DFT results

We ran r²SCAN on Co2ZnB (cobalt zinc boride) [No. 187] and found that its highest magnetic moment on any atom is 1.01 μB, its magnetisation μ_0M is 0.51 T, its absolute spin polarisation at the Fermi level is 11 % and its magnetic energy difference ΔE = E_other − E_FM (lowest-energy other order) is 15 meV per magnetic atom. When Mn4C (manganese carbide) [No. 221] is calculated with r²SCAN, the highest magnetic moment on any atom is 4.33 μB, the magnetisation μ_0M is 1.00 T, the absolute spin polarisation at the Fermi level is 22 % and the magnetic energy difference ΔE = E_other − E_FM (lowest-energy other order) is -228 meV per magnetic atom. We ran r²SCAN on BaTa3Zn5 intermetallic [No. 51] (remark: the magnetic order is undecided) and found that its highest magnetic moment on any atom is 0.03 μB, its magnetisation μ_0M is 0.01 T and its absolute spin polarisation at the Fermi level is 1 %. When Ti2CaC14S4 [No. 2] is calculated with r²SCAN (remark: the magnetic order is undecided), the highest magnetic moment on any atom is 0.77 μB, the magnetisation μ_0M is 0.00 T, the absolute spin polarisation at the Fermi level is 0.00 % and the magnetic energy difference ΔE = E_other − E_FM (lowest-energy other order) is -2 meV per magnetic atom.